Q: What does PBEsol give for FeZn2Al6 in P-62m, No. 189?
A: The volume is 14.7 Å³ per atom.

Q: What does r2SCAN give for SnPbSi6C4Ge4 in Amm2 (remark: doubtful: the k-mesh, or the interpolation on it, may be too coarse)?
A: The lattice constant a is 6.434 Å and the lattice constant b is 7.796 Å.